DFT results

Si(100)-(2×1) with two H atoms per dimer, one at each end, Mn atom (in C5H5Mn; bonded to 5 C, and to Si of the surface) of the adsorbed product of the step Si-H* + MnCp2 → Si-Mn(C5H5)* + CpH, coverage 0.85 per nm² by r2SCAN+rVV10 (remark: the product may have lower forms) → smallest bonded Mn–C distance 2.31 Å, d_max(Mn–C) 2.33 Å, bond length between adsorbate Mn and surface Si 2.44 Å, height relative to the topmost heavy atom of the surface before adsorption 2.3 Å